DFT results

When EuAu2In4 (Pnma) is calculated with DFT-r2SCAN, the electrons per atom (filled shells, In 5s) is 1.2, the band centre from the Fermi level (filled shells, In 5s) is -5.61 eV, the electrons per atom (filled shells, In 5p) is 2.0 and the band centre from the Fermi level (filled shells, In 5p) is -3.24 eV.
We ran r2SCAN+rVV10 on CaSb2P (P4mm, #99) and found that its electrons per atom (filled shells, Sb 5s) is 1.7, its band centre from the Fermi level (filled shells, Sb 5s) is -9.22 eV, its electrons per atom (filled shells, Sb 5p) is 3.3, its electrons per atom (filled shells, P 3p) is 4.3 and its band centre from the Fermi level (filled shells, P 3p) is -1.82 eV.
We ran DFT-r2SCAN on CaSc5 (Cm, #8) and found that its electrons per atom (filled shells, Sc 3d) is 1.9 and its band centre from the Fermi level (filled shells, Sc 3d) is -0.80 eV.
We ran DFT-r2SCAN on ScHfRhGa (P4mm, #99) and found that its electrons per atom (filled shells, Ga 4s) is 1.2, its band centre from the Fermi level (filled shells, Ga 4s) is -7.03 eV, its electrons per atom (filled shells, Ga 4p) is 2.4 and its band centre from the Fermi level (filled shells, Ga 4p) is -3.02 eV.
We ran DFT-r2SCAN on NbNi2Rh (Pmmn, #59) and found that its electrons per atom (filled shells, Nb 4d) is 4.2, its band centre from the Fermi level (filled shells, Nb 4d) is -3.27 eV, its electrons per atom (filled shells, Ni 3d) is 8.8, its band centre from the Fermi level (filled shells, Ni 3d) is -2.12 eV, its electrons per atom (filled shells, Rh 4d) is 8.3 and its band centre from the Fermi level (filled shells, Rh 4d) is -3.35 eV.
When Sc2Mg3Co2 (Cmmm, #65) is calculated with DFT-r2SCAN, the electrons per atom (filled shells, Sc 3d) is 2.0, the band centre from the Fermi level (filled shells, Sc 3d) is -1.76 eV, the electrons per atom (filled shells, Co 3d) is 7.9 and the band centre from the Fermi level (filled shells, Co 3d) is -2.12 eV.
When Ag2BiScSe4 (P2/m) is calculated with DFT-r2SCAN, the electrons per atom (filled shells, Se 4p) is 4.8 and the band centre from the valence band top (filled shells, Se 4p) is -3.15 eV.
We ran DFT-r2SCAN on Sr2PtAlO6 (R-3m) and found that its electrons per atom (filled shells, Pt 5d) is 7.4, its band centre from the Fermi level (filled shells, Pt 5d) is -4.77 eV, its electrons per atom (filled shells, Al 3p) is 0.6, its band centre from the Fermi level (filled shells, Al 3p) is -4.67 eV, its electrons per atom (filled shells, O 2p) is 5.1 and its band centre from the Fermi level (filled shells, O 2p) is -3.02 eV.
When KSn2VF8 (P-1, #2) is calculated with r2SCAN+U+rVV10, the electrons per atom (filled shells, K 3p) is 6.0, the band centre from the valence band top (filled shells, K 3p) is -12.49 eV, the electrons per atom (filled shells, Sn 5s) is 1.7, the band centre from the valence band top (filled shells, Sn 5s) is -4.16 eV, the electrons per atom (filled shells, Sn 5p) is 0.9 and the band centre from the valence band top (filled shells, Sn 5p) is -4.53 eV.
We ran DFT-r2SCAN on Hf2AuIn (P4/mmm, #123) and found that its electrons per atom (filled shells, Hf 5d) is 3.1, its band centre from the Fermi level (filled shells, Hf 5d) is -2.13 eV, its electrons per atom (filled shells, Au 5d) is 9.5, its band centre from the Fermi level (filled shells, Au 5d) is -5.41 eV, its electrons per atom (filled shells, In 5s) is 1.0 and its band centre from the Fermi level (filled shells, In 5s) is -6.38 eV.
When Ni2RuZn (P4/mmm, #123) is calculated with DFT-r2SCAN, the electrons per atom (filled shells, Ni 3d) is 8.9, the band centre from the Fermi level (filled shells, Ni 3d) is -2.15 eV, the electrons per atom (filled shells, Ru 4d) is 7.3, the band centre from the Fermi level (filled shells, Ru 4d) is -3.31 eV, the electrons per atom (filled shells, Zn 3d) is 10 and the band centre from the Fermi level (filled shells, Zn 3d) is -7.59 eV.
We ran r2SCAN+rVV10 on C32H24N6O2 (P-1, #2) and found that its electrons per atom (filled shells, C 2p) is 2.8, its band centre from the valence band top (filled shells, C 2p) is -4.83 eV, its electrons per atom (filled shells, H 1s) is 0.7, its band centre from the valence band top (filled shells, H 1s) is -5.68 eV, its electrons per atom (filled shells, O 2p) is 4.4 and its band centre from the valence band top (filled shells, O 2p) is -4.75 eV.
When MgHfZnSn (Pmmm) is calculated with DFT-r2SCAN, the electrons per atom (filled shells, Hf 5d) is 3.8, the band centre from the Fermi level (filled shells, Hf 5d) is -2.31 eV, the electrons per atom (filled shells, Zn 3d) is 10, the band centre from the Fermi level (filled shells, Zn 3d) is -7.72 eV, the electrons per atom (filled shells, Sn 5s) is 1.5 and the band centre from the Fermi level (filled shells, Sn 5s) is -8.52 eV.
We ran DFT-r2SCAN on Sr2MnPt3Ga4 (P-4m2) and found that its electrons per atom (filled shells, Mn 3d) is 5.5, its band centre from the Fermi level (filled shells, Mn 3d) is -3.27 eV, its electrons per atom (filled shells, Pt 5d) is 9.1, its band centre from the Fermi level (filled shells, Pt 5d) is -3.50 eV, its electrons per atom (filled shells, Ga 4s) is 1.4 and its band centre from the Fermi level (filled shells, Ga 4s) is -6.55 eV.
We ran DFT-r2SCAN on CaMgSe2 (R-3m) and found that its electrons per atom (filled shells, Se 4p) is 5.4 and its band centre from the valence band top (filled shells, Se 4p) is -1.84 eV.
When Mg5NiAg (P4/mmm, #123) is calculated with DFT-r2SCAN, the electrons per atom (filled shells, Ni 3d) is 9.2, the band centre from the Fermi level (filled shells, Ni 3d) is -1.54 eV, the electrons per atom (filled shells, Ag 4d) is 9.9 and the band centre from the Fermi level (filled shells, Ag 4d) is -5.24 eV.